DFT results

DD-RSH-CAM run on monoclinic Ag4HgGe2S7 in Cc, No. 9, V_Ag, 4a position with (x, y, z) = (0.21, 0.31, 0.07) finished: transition level ε(1+/1−) measured from the VBM = 0.80 eV, transition level ε(1+/1−) measured down from the CBM = 1.23 eV
r2SCAN+rVV10 with HSE06 band edges run on monoclinic Rb3Sb2Br9 in P2_1/c, No. 14, V_Sb, crystallographic site 4e, x/a = 0.32, y/b = 0.51, z/c = 0.15 (remark: further charges may be stable) finished: transition level ε(2−/3−) measured from the VBM = 1.73 eV, transition level ε(2−/3−) measured down from the CBM = 1.03 eV
r2SCAN+rVV10 with HSE06 band edges run on orthorhombic Ba2MgAs2 in Cmc2_1, No. 36, K_Ba, 4a position with (x, y, z) = (0, 0.2, 0.33) finished: transition level ε(0/1−) measured from the VBM = 0.03 eV, transition level ε(0/1−) measured down from the CBM = 1.43 eV
DFT-HSE06 run on orthorhombic ZnGa2O4 in Imma, No. 74, Ce_Zn (remark: further charges may be stable) finished: transition level ε(2+/1+) measured from the VBM = 2.27 eV, transition level ε(2+/1+) measured down from the CBM = 1.09 eV
DFT-r2SCAN run on monoclinic Ga2O3, Ti_Ga–N_O pair finished: transition level ε(2+/1+) measured from the VBM = 0.32 eV, transition level ε(1+/0) measured from the VBM = 0.97 eV
DFT-HSE06 run on orthorhombic BaCaMgSbP in Cmc2_1, No. 36, V_P finished: transition level ε(2+/1+) measured from the VBM = 0.20 eV, transition level ε(2+/1+) measured down from the CBM = 1.10 eV, transition level ε(1+/0) measured from the VBM = 1.14 eV, transition level ε(1+/0) measured down from the CBM = 0.16 eV
DFT-HSE06 run on orthorhombic MgSiN2 in Pna2_1, No. 33, Si_N, 4a position with (x, y, z) = (0.11, 0.16, 0.42) (remark: further charges may be stable) finished: transition level ε(0/1−) measured from the VBM = 2.83 eV, transition level ε(0/1−) measured down from the CBM = 2.70 eV
DFT-HSE06 run on monoclinic Rb2GeS3 in C2/m, No. 12, P_S, on the 4g position, fractional coordinates 0, 0.26, 0 finished: transition level ε(1+/0) measured from the VBM = 1.42 eV, transition level ε(1+/0) measured down from the CBM = 1.97 eV, transition level ε(0/1−) measured from the VBM = 1.74 eV, transition level ε(0/1−) measured down from the CBM = 1.65 eV
r2SCAN with HSE06 band edges run on CaFe2O4-type SrY2O4, N_O, Wyckoff 4c, x = 0.29, y = 0.25, z = 0.82 (remark: further charges may be stable) finished: transition level ε(3+/2+) measured from the VBM = 1.06 eV, transition level ε(3+/2+) measured down from the CBM = 4.24 eV, transition level ε(2+/0) measured from the VBM = 1.19 eV, transition level ε(2+/0) measured down from the CBM = 4.12 eV, transition level ε(0/1−) measured from the VBM = 2.15 eV, transition level ε(0/1−) measured down from the CBM = 3.15 eV
DFT-r2SCAN run on ZnTe in F-43m, Al on Zn's site next to Cl on Te's site (remark: the host may rearrange around Al_Zn–Cl_Te(0); Al_Zn–Cl_Te can rearrange into a lower defect) finished: transition level ε(2+/0) measured from the VBM = 1.04 eV
DD-RSH-CAM run on monoclinic Bi2Ti2O7 in C2/m, No. 12, Pb_Bi finished: transition level ε(1+/1−) measured from the VBM = 1.61 eV, transition level ε(1+/1−) measured down from the CBM = 2.88 eV
DD-RSH-CAM run on α-PbO in P4/nmm, S on O's site (remark: further charges may be stable) finished: transition level ε(2+/0) measured from the VBM = 0.70 eV, transition level ε(2+/0) measured down from the CBM = 1.67 eV